Calculated properties

Sn4AsTe7 (space group P-3m1) | r2SCAN+rVV10 | ⟨q_Bader⟩(Sn): 0.70 e | ⟨q_Bader⟩(As): 0.18 e | ⟨q_Bader⟩(Te): -0.43 e
BaAsS₃ (space group Pna2₁) | r2SCAN+rVV10 | ⟨q_Bader⟩(Ba): 1.53 e | ⟨q_Bader⟩(As): 0.93 e | ⟨q_Bader⟩(S): -0.82 e
BaNiGa₃ (space group I4mm) | DFT (r2SCAN) | ⟨q_Bader⟩(Ba): 1.19 e | ⟨q_Bader⟩(Ni): -0.56 e | ⟨q_Bader⟩(Ga): -0.21 e
CaNi₂O₄ (space group C2/m) | r2SCAN+U | ⟨q_Bader⟩(Ca): 1.56 e | ⟨q_Bader⟩(Ni): 1.44 e | ⟨q_Bader⟩(O): -1.11 e
Ba₃Ga₄Ge₄ (space group C2/m) | DFT (r2SCAN) | ⟨q_Bader⟩(Ba): 1.21 e | ⟨q_Bader⟩(Ga): -0.15 e | ⟨q_Bader⟩(Ge): -0.76 e
Ca₂Al (space group Pnma) | DFT (r2SCAN) | ⟨q_Bader⟩(Ca): 1.24 e | ⟨q_Bader⟩(Al): -2.47 e
FePd₅Pt₂ (space group Pbam) | DFT (r2SCAN) | ⟨q_Bader⟩(Fe): 0.95 e | ⟨q_Bader⟩(Pd): -0.03 e | ⟨q_Bader⟩(Pt): -0.40 e
ScMgRh4Ga2 (space group P4/mmm) | DFT (r2SCAN) | ⟨q_Bader⟩(Sc): 1.58 e | ⟨q_Bader⟩(Mg): 1.60 e | ⟨q_Bader⟩(Rh): -0.99 e | ⟨q_Bader⟩(Ga): 0.39 e